Q: What does rev-vdW-DF2 give for the band of the Si-O stretch of OH bonded to Si (mixed with the bend of OH bonded to Si; motion of the slab's own bonds; the higher in wavenumber of 2 such; 2 modes per cell) at the reacting site after the step O-Ru(C5H5)* + H2O + H2O → O-Ru(OH)* + CpH + H2O (earlier: RuCp2 binds at O-H and loses Cp as CpH) on α-cristobalite SiO2(101) with 4.9 single silanols per nm² (1.6 nm² cell) (remark: the product may have lower forms)?
A: The bond length averaged over the stretching bonds is 1.635 Å.